We ran rev-vdW-DF2 on Mo replacing Co at the coincidence interface between the Si-terminated (111) face of CoSi₂ and a graphene bilayer (one solute atom per 1.10 nm², matched at 3:7 surface cells, rotated by 10.9°, graphene strained by 0.1% and 0.1%) (remark: the same calculation in r2SCAN missed its lab check; an idealized interface, with no sites tried inside the graphene; a lower, rearranged form isn't counted) and found that its free-surface minus interface segregation energy per solute atom (Rice-Wang, negative = embrittling), with the solute on the CoSi₂ fracture surface is -0.01 eV.

When Sb on the Si site at the coincidence interface between tetragonal MoSi₂(110) and N-terminated TaN(0001) in the WC structure (one solute atom per 0.71 nm², matched at 4:9 surface cells, rotated by 0.1°, TaN strained by 2.8% and 2.5%) is calculated with RPBE (remark: the same calculation in r2SCAN missed its lab check; an idealized interface, with no sites tried inside the TaN; the fracture surfaces are metastable), the free-surface minus interface segregation energy per solute atom (Rice-Wang, negative = embrittling), with the solute on the MoSi₂ fracture surface is -1.71 eV.

We ran RPBE on Se at the coincidence interface of Cu(111) with bcc Ta(110) (one solute atom per 0.78 nm², matched at 14:10 surface cells, rotated by 10.2°, Ta strained by 3.1% and -2.7%) (remark: the same calculation in r2SCAN missed its lab check; an idealized interface, with no sites tried inside the Ta; the conductor would break within itself first) and found that its Rice-Wang change in work of separation per solute atom, solute on the Ta fracture surface (negative if embrittling) is -3.09 eV.

We ran r2SCAN on Ru replacing Sc at the coincidence heterointerface of Al₃Sc(111) and the Ti-terminated (111) face of TiN (one solute atom per 0.87 nm², matched at 1:4 surface cells, rotated by 0°, TiN strained by -3.4% and -3.4%) (remark: this method missed its lab check; an idealized interface, with no sites tried inside the TiN; the conductor would break within itself first) and found that its free-surface minus interface segregation energy per solute atom (Rice-Wang, negative = embrittling), with the solute on the TiN fracture surface is 2.80 eV and its areal change in work of separation caused by the solute (negative if embrittling), solute on the TiN fracture surface is 0.52 J/m².

We ran r2SCAN on IrAl (CsCl prototype), Σ5 (310)[001] symmetric tilt GB, Zn on Ir site (one solute atom per 0.85 nm²) (remark: not checked against measurements) and found that its free-surface minus interface segregation energy per solute atom (Rice-Wang, negative = embrittling), with the most stable site on either fracture surface is -1.07 eV, its work of separation with solute minus that without, per area (solute at the most stable site of either fracture surface) is -0.20 J/m² and its surface segregation energy from a substitutional site in bulk IrAl, solute at its most stable site on either fracture surface (negative if bound) is -2.15 eV.

When hydrogen incorporated interstitially at the coincidence phase boundary between (001)-oriented TiSi₂ in the C54 structure and N-terminated, (111)-oriented TiN (one solute atom per 1.38 nm², matched at 7:19 surface cells, rotated by 4.2°, TiN strained by -3.1% and -3.6%, with a the shortest axis and c the longest) is calculated with r2SCAN (remark: this method missed its lab check; an idealized interface, with no sites tried inside the TiN; the fracture surfaces are metastable; the host has moments that may be an artifact; the conductor would break within itself first), the free-surface minus interface segregation energy per solute atom (Rice-Wang, negative = embrittling), with the solute on the TiN fracture surface is -1.67 eV and the areal change in work of separation caused by the solute (negative if embrittling), solute on the TiN fracture surface is -0.19 J/m².

We ran RPBE on titanium substituting for nickel at the Σ5 (210)[001] symmetric tilt grain boundary in fluorite NiSi₂ (one solute atom per 1.30 nm²) (remark: not checked against measurements; the cut leaves faces that lie above the crystal's plain ones) and found that its free-surface minus interface segregation energy per solute atom (Rice-Wang, negative = embrittling), with the most stable site on either fracture surface is -0.15 eV.

We ran RPBE on Zr segregant at the Ti-terminated Rh(111)/TiN(111) coincidence interface (one solute atom per 1.00 nm², matched at 16:13 surface cells, rotated by 13.9°, TiN strained by -0.4% and -0.4%) (remark: the same calculation in r2SCAN missed its lab check; an idealized interface, with no sites tried inside the TiN; the conductor would break within itself first) and found that its free-surface minus interface segregation energy per solute atom (Rice-Wang, negative = embrittling), with the solute on the TiN fracture surface is 2.98 eV.

We ran RPBE on O at the coincidence interface of Ir(111) with N-terminated TiN(111) (one solute atom per 1.02 nm², matched at 16:13 surface cells, rotated by 13.9°, TiN strained by 0.8% and 0.8%) (remark: the same calculation in r2SCAN missed its lab check; an idealized interface, with no sites tried inside the TiN) and found that its free-surface minus interface segregation energy per solute atom (Rice-Wang, negative = embrittling), with the solute on the TiN fracture surface is -0.77 eV.

When an B atom in an interstitial site at the Σ11 (113) symmetric tilt grain boundary with tilt axis [11̄0] in fluorite CoSi₂ (one solute atom per 0.94 nm²) is calculated with r2SCAN (remark: not checked against measurements; it's nearly two separate defects in one place; on the faces it's nearly two separate defects; the fracture surfaces are metastable; may depend strongly on the coverage; the host has moments that may be an artifact), the free-surface minus interface segregation energy per solute atom (Rice-Wang, negative = embrittling), with the most stable site on either fracture surface is -1.06 eV, the work of separation with solute minus that without, per area (solute at the most stable site of either fracture surface) is -0.18 J/m² and the free-surface segregation energy from its most stable form, which pushes one Co off its site into an interstice, in bulk CoSi2 (negative if bound) (solute at its most stable site on either fracture surface) is -1.07 eV.

When Cu(F) Σ11 (332)/[11̄0] symmetric tilt grain boundary, fcc Cu host with F at the boundary (one solute atom per 1.20 nm²) is calculated with RPBE (remark: only its sign in r2SCAN was checked against measurements), the free-surface minus interface segregation energy per solute atom (Rice-Wang, negative = embrittling), with the most stable site on either fracture surface is -1.89 eV.

We ran RPBE on aluminum substituted on a Ti site at the CSL interface between C54-type TiSi₂(001) and bcc Ta(110) (one solute atom per 1.18 nm², matched at 6:15 surface cells, rotated by 10.7°, Ta strained by 1.6% and 0.2%, with a the shortest axis and c the longest) (remark: the same calculation in r2SCAN missed its lab check; an idealized interface, with no sites tried inside the Ta; the conductor would break within itself first) and found that its free-surface minus interface segregation energy per solute atom (Rice-Wang, negative = embrittling), with the solute on the TiSi₂ fracture surface is -0.24 eV.

When H interstitial at the (101̄2) twin boundary in WC-type TaN (one solute atom per 0.69 nm²) is calculated with r2SCAN (remark: not checked against measurements), the free-surface minus interface segregation energy per solute atom (Rice-Wang, negative = embrittling), with the most stable site on either fracture surface is -1.02 eV, the work of separation with solute minus that without, per area (solute at the most stable site of either fracture surface) is -0.24 J/m² and the FS segregation energy of the solute from an interstitial site in bulk TaN, minimum-energy site on either fracture surface (negative = bound) is -2.33 eV.

When B at the coincidence-site interface joining Ru(0001) to TiN(001) (one solute atom per 1.01 nm², matched at 16:11 surface cells, rotated by 4.3°, TiN strained by 3.1% and -0.2%) is calculated with r2SCAN (remark: this method missed its lab check; an idealized interface, with no sites tried inside the TiN), the free-surface minus interface segregation energy per solute atom (Rice-Wang, negative = embrittling), with the solute on the TiN fracture surface is 2.11 eV and the areal change in work of separation caused by the solute (negative if embrittling), solute on the TiN fracture surface is 0.33 J/m².

When tin at the Σ7 (321)[1̄11] symmetric tilt grain boundary in fcc rhodium (one solute atom per 0.81 nm²) is calculated with RPBE (remark: only its sign in r2SCAN was checked against measurements), the free-surface minus interface segregation energy per solute atom (Rice-Wang, negative = embrittling), with the solute at its as-cleaved surface site is -1.13 eV.

We ran PBEsol on Si on the Hf sublattice at the (110) twin boundary of monoclinic HfO₂ (charge 0, one solute atom per 1.15 nm²) (remark: not checked against measurements; the cut leaves faces that lie above the crystal's plain ones) and found that its free-surface minus interface segregation energy per solute atom (Rice-Wang, negative = embrittling), with the most stable site on either fracture surface is -0.88 eV.